TASK on r²SCAN geometries gives Si3Ge (P-4m2) doped with 2.5×10²⁰ cm⁻³ phosphorus (2.08% of the Ge sites) (ordered alloy, periodic array of neutral dopants, at the undoped r2SCAN lattice, no spin-orbit coupling) (remark: not checked against measurements) a Fermi level above the conduction band edge (undoped host with as many electrons in rigid bands) of 0.297 eV and a density of states at the Fermi level (undoped host with as many electrons in rigid bands) of 2.2e+21 per eV per cm³. r2SCAN meta-GGA predicts that Bi-doped Si3Ge (P-4m2, 6.25% of Ge sites substituted, 7.5×10²⁰ cm⁻³) (ordered alloy, periodic array of neutral dopants, at the undoped r2SCAN lattice, no spin-orbit coupling) (remark: not checked against measurements) has a Fermi level above the conduction band edge (undoped host with as many electrons in rigid bands) of 0.403 eV and a density of states at the Fermi level (undoped host with as many electrons in rigid bands) of 4.2e+21 per eV per cm³.